cubic MgRhPtAl [F-43m]; r2SCAN; heat of formation -0.97 eV atom⁻¹
BaVO2 [R-3m]; PBEsol (remark: not the ground state); heat of formation -2.02 eV atom⁻¹
orthorhombic SrNiPtZn2 [Cmcm]; r2SCAN+rVV10; heat of formation -0.44 eV atom⁻¹
tetragonal Sc4CuPd3 [P4/mmm]; LDA (remark: doubtful: it includes the strain energy of another functional's geometry); heat of formation -0.75 eV atom⁻¹
cubic CaLa2Se4 [Fd-3m]; PBEsol+D3 (remark: doubtful: it includes the strain energy of another functional's geometry); heat of formation -1.91 eV atom⁻¹
orthorhombic Ba3PbSbSe2Br [Immm]; PET-OMAD-S (machine-learned potential); heat of formation -1.42 eV atom⁻¹
tetragonal TaNb2Mn3 [P4/mmm]; MS-PBEl; heat of formation -0.22 eV atom⁻¹
Nb4B2SnO [P-6m2]; PBEsol; heat of formation -0.84 eV atom⁻¹
CaLaAgGa [F-43m]; LDA; heat of formation -0.43 eV atom⁻¹
KNaZnS2 [C2/c]; LDA (remark: doubtful: it includes the strain energy of another functional's geometry); heat of formation -1.09 eV atom⁻¹
AgInSn [Ima2]; optPBE-vdW; heat of formation 0.01 eV atom⁻¹
tetragonal ordered LiMg0.5Zn0.5As [P-4m2]; PET-OMat-S (machine-learned potential); heat of formation -0.62 eV atom⁻¹